Calculated properties

According to RPBE ΔSCF on r2SCAN+rVV10 geometries, a Pd atom (bonded to 4 O) of gaseous bis(acetylacetonato)palladium (Pd(acac)2) (isolated molecule) (remark: its lab check passed, but lacked some of these elements; less sure for a transition metal in a compound) has a core-level Pd 3d5/2 binding-energy shift (relative to Pd bonded to 8 C in gaseous PdCp(allyl)) of -0.09 eV.